We ran DFT (PBEsol) on TiCo4P2 (space group P42/mnm) and found that its formation enthalpy is -0.7 eV per atom.
When RbTi(CO₃)₂ (space group R-3m, no. 166) is calculated with r²SCAN+rVV10, the formation enthalpy is -2.1 eV per atom.